First-principles data

[r2SCAN] La2In3Ga [Fmmm]: per-atom electron population of the occupied In(5p) states = 2.2, occupied In 5p band center relative to the Fermi level = -2.19 eV, per-atom electron population of the occupied Ga(4s) states = 1.0, occupied Ga 4s band center relative to the Fermi level = -6.68 eV, per-atom electron population of the occupied Ga(4p) states = 2.3, occupied Ga 4p band center relative to the Fermi level = -2.24 eV
[r2SCAN] SrMg2IrGa [P4/mmm]: D(E_F) = 0.31 per eV per atom
[r2SCAN] Cu₇Ti₁₀S₂₀ [Cm, no. 8]: D(E_F) = 0.44 per eV per atom
[r2SCAN] Y₈As₃PS₄ [R-3m, no. 166]: unscreened free-carrier plasma energy ħω_p = 4.63 eV, minimum unscreened plasma energy over polarizations = 4.56 eV, lowest plasmon excitation energy = 1.77 eV, photon-energy span of the clear window above the plasmon = 0.28 eV, solar absorptance of an opaque sample = 48 %, visible transmittance T_vis at a film thickness of 10 nm = 77 %
[r2SCAN] RuBe₂ [P6₃/mmc, no. 194]: volume-specific absorption cross-section σ_abs/V of a small sphere in H₂O (400–700 nm) = 12 μm²/μm³, volume-specific absorption cross-section σ_abs/V of a small sphere in H₂O (700–1350 nm) = 3.6 μm²/μm³
[r2SCAN+rVV10] NH₄ZrF₅·H₂O [P2₁/c, no. 14]: effective mass of electrons = 35.00 m_0
[r2SCAN] Ni6BP2 [P-62m]: D(E_F) = 0.22 per eV per atom
[r2SCAN] ordered NiGe₀.₅Si₀.₅ [Pmn2₁, no. 31]: elastic stiffness C11 = 208 GPa, elastic stiffness C12 = 164 GPa, elastic stiffness C13 = 133 GPa, elastic stiffness C22 = 252 GPa, elastic stiffness C23 = 105 GPa, elastic stiffness C33 = 224 GPa
[HSE06] NaNi2S3 [P-3m1]: calculated minimum direct band gap = 1.21 eV, calculated band gap in the presence of spin-orbit coupling = 0.96 eV
[r2SCAN] YSc₂Au₄In [R-3m, no. 166]: plasma energy ħω_p = 3.17 eV, r.m.s. Fermi speed = 4.11 ×10⁵ m/s, ρλ = 21.9 ×10⁻¹⁶ Ω m², minimum plasma frequency = 3.09 eV, largest principal plasma frequency = 3.31 eV, resistivity–mean free path product along the best axis = 20.4 ×10⁻¹⁶ Ω m²
[r2SCAN] CuSb3(PO4)6 [R3]: EFG V_zz (Cu) = -0.156 ×10²¹ V/m², EFG asymmetry parameter η at the Cu site = 0.00, magnitude of the Cu quadrupole coupling constant = 0.828 MHz, highest-frequency Cu NQR line = 0.414 MHz
[r2SCAN+rVV10] Cs₄ScNp₃S₈ [R-3m, no. 166]: E_form = -1.9 eV/atom
[r2SCAN] Y2Au [Pnma]: unscreened free-carrier plasma energy ħω_p = 2.36 eV, minimum unscreened plasma energy over polarizations = 2.13 eV, lowest plasmon excitation energy = 12.73 eV, LSPR quality factor −ε′/ε″ (λ = 633 nm) = 0.07, solar absorptance of an opaque sample = 49 %, visible transmittance T_vis at a film thickness of 10 nm = 30 %
[r2SCAN with spin–orbit coupling] Pb₃MnBr₈ [C222, no. 21]: magnetic anisotropy constant K = 0.0018 MJ/m³, magnetocrystalline anisotropy (MCA) = 0.0046 meV per magnetic atom, spin magnetisation = 0.14 T
[r2SCAN] Y2(SO4)3 [Pbcn]: calculated minimum direct band gap = 6.53 eV
[r2SCAN+rVV10] C₃H₅Cl₃MnN₂ [C2/c, no. 15]: shear modulus = 7.5 GPa, Young's modulus (Y) = 19.8 GPa, Poisson coefficient = 0.32, density = 2.10 g cm⁻³, bulk modulus = 17.8 GPa, universal elastic anisotropy index = 0.91